First-principles data

crystal & symmetry & case & method & remark & result \\
\hline
Li$_{2}$Na$_{2}$P$_{2}$Sr & R$\bar{3}$m, No. 166 & Ni at the Li position ($\mathrm{Ni_{Li}}$), 1 in 14 & PBEsol & - & total spin magnetic moment of the cell 1 μB; maximum spin magnetic moment on a single atom 0.542 μB \\
La3Cu2BiO8 & P4mm & Cr substituting for Cu (site 1 of 2), 1 in 4 & HSE06 & - & total spin magnetic moment of the cell 5 μB; maximum spin magnetic moment on a single atom 2.889 μB \\
Ga$_{2}$GeO$_{5}$ & Pnnm, No. 58 & C at the Ga position ($\mathrm{C_{Ga}}$) (5-fold site), 1 in 8 & PBEsol & doubtful & total spin magnetic moment of the cell 0.500 μB; maximum spin magnetic moment on a single atom 0.084 μB \\
Cd$_{6}$STe$_{5}$ & P3m1, No. 156 & Ag at the Cd position ($\mathrm{Ag_{Cd}}$) (site 4 of 6), 1 in 18 & vdW-DF-cx & doubtful: the moment doesn't fit the electron count, so bands are partly filled on this k-mesh & total spin magnetic moment of the cell 0.552 μB; maximum spin magnetic moment on a single atom 0.049 μB \\
InN$_{8}$Sc$_{3}$Y$_{4}$ & Imm2, No. 44 & Sr at the Y position ($\mathrm{Sr_{Y}}$) (site 2 of 4), 1 in 8 & r2SCAN & doubtful & total spin magnetic moment of the cell 0.038 μB; maximum spin magnetic moment on a single atom 0.079 μB \\
stibioclaudetite (AsO$_{3}$Sb) & - & Si at the Sb position ($\mathrm{Si_{Sb}}$), 1 in 8 & r2SCAN+D3(BJ) & - & total spin magnetic moment of the cell 1 μB; maximum spin magnetic moment on a single atom 0.143 μB \\
Mg$_{6}$O$_{8}$Si & Fm$\bar{3}$m, No. 225 & Au at the Mg position ($\mathrm{Au_{Mg}}$), 1 in 12 & r2SCAN & doubtful & total spin magnetic moment of the cell 0.500 μB; maximum spin magnetic moment on a single atom 0.268 μB \\
wurtzite indium phosphide & P6$_{3}$mc, No. 186 & Nb at the In position ($\mathrm{Nb_{In}}$), 1 in 18 & PBEsol+SOC & doubtful: the moment doesn't fit the electron count, so bands are partly filled on this k-mesh & total spin magnetic moment of the cell 1.793 μB; maximum spin magnetic moment on a single atom 1.035 μB; largest single-atom μ$_{orb}$ (magnitude) 0.046 μB \\
Y$_{3}$ScO$_{6}$ & R$\bar{3}$ & manganese substitutional on yttrium, x_Mn = 8.33% & WC & - & total spin magnetic moment of the cell 4 μB; maximum spin magnetic moment on a single atom 3.613 μB \\
CuPN2 & I-42d & Bi substituting for Cu, 1 in 8 & v2-sregTM & - & total spin magnetic moment of the cell 0.056 μB; maximum spin magnetic moment on a single atom 0.019 μB \\
HgS$_{6}$Zn$_{5}$ & P3m1, No. 156 & Bi at the S position ($\mathrm{Bi_{S}}$) (site 5 of 6), 1 in 24 & r2SCAN & doubtful: the moment doesn't fit the electron count, so bands are partly filled on this k-mesh & total spin magnetic moment of the cell 0.778 μB; maximum spin magnetic moment on a single atom 0.194 μB \\
Ga4Al3P7 & Imm2 & neutral Al vacancy (site 2 of 2), 28-atom cell & PBEsol & doubtful: the moment doesn't fit the electron count, so bands are partly filled on this k-mesh & total spin magnetic moment of the cell 0.811 μB; maximum spin magnetic moment on a single atom 0.155 μB \\